DFT results

According to r2SCAN with spin–orbit coupling, C12H14O3 (space group P-1) has a r2SCAN gap with the coupling of 3.94 eV.